{"compound": "bare RuO2(110)", "system": "recoil ejection of O from the surface, kick along the outward normal to the O atom, which has 2 O-Ru bonds to the surface and is outermost, 1.18 nm² cell at 0 K, one trajectory after a recoil of 6.021 eV", "method": "r²SCAN molecular dynamics", "O restoring force (t = 6.6 fs) [eV/Å]": 4.35, "O restoring force (t = 14.87 fs) [eV/Å]": 3.02, "O restoring force (t = 26.24 fs) [eV/Å]": 1.93, "O restoring force (t = 39.36 fs) [eV/Å]": 0.86, "O restoring force (t = 60.36 fs) [eV/Å]": 0.25}